Calculated properties

rev-vdW-DF2 run on Ca3STe2 (I4/mmm) (remark: doubtful) finished: electron band mass = 0.36 m0